DFT results

Within r²SCAN+rVV10, a free-standing (010) slab of antipolar orthorhombic (Pbca) Hf0.5Zr0.5O2 with 6 cation layers (indexed on a 10.0 × 5.2 × 5.1 Å cell, Hf and Zr in alternate planes, with 2 H2O taken up on each face per 51 Å² cell) (remark: not checked against measurements) is found to have a tensile surface stress along the 5.06 Å in-plane lattice vector (compression negative) of -0.65 N/m, a surface stress perpendicular to the 5.06 Å cell edge (tensile positive) of -1.30 N/m and a magnitude of the surface stress f_xy (x along the 5.06 Å cell edge) of 0.15 N/m.
a free-standing (101) slab of polar orthorhombic (Pca21) ZrO2 with 8 cation layers (polar axis c, with 1 × (NH2⁻ added on the positive face and H⁺ added on the negative face) per 37 Å² cell) was studied in r²SCAN+rVV10 (remark: not checked against measurements), where its tensile surface stress along the 5.06 Å in-plane lattice vector (compression negative) equals 0.28 N/m, its surface stress perpendicular to the 5.06 Å cell edge (tensile positive) equals 4.72 N/m and its magnitude of the surface stress f_xy (x along the 5.06 Å cell edge) equals 1.07 N/m.